{"formula": "MoTe2", "case": "nanosheet, two layers, parallel, Te over Te", "xc": "HSE06@PBE", "calculated minimum direct band gap [eV]": 1.495}
{"formula": "Pd2SiGe", "sg": "P21/c", "case": "2 + 2 superlattice", "xc": "PET-OMat-S (machine-learned potential)", "K_0 [GPa]": 130}